Compound; Space group; System; Theory; Calculated band gap [eV]
BeCdGe2P4; I-4, tetragonal; -; HSEsol; 1.67
Ag2Cu2AlInGa2Se4Te4; C2, monoclinic; +1% biaxial strain in the (100) plane; DFT-PBEsol; 0.17